dehydrated a-SiO<sub>2</sub> surface carrying free OH groups (1.4 per nm²) alongside strained, exposed Si atoms, C atom (in C9H24N3Zr; bonded to 2 H, N and C; C-N 1.45 Å, C-C 1.53 Å; one of 2 alike) of reacted Zr(NEtMe)4 (split into C9H24N3Zr (on O and Si) and C3H8N (on Si)), surface concentration Γ = 0.69 nm⁻²
functional: PBEsol ΔSCF on r2SCAN+rVV10 geometries
remark: its lab check passed, but had no case like this; one small patch, and a learned potential made the glass; the surface is metastable, as it has a lower form; other products may be lower
C 1s binding energy (referenced to the vacuum level of the adsorbate-free surface, calibrated to one measured line): 291.17 eV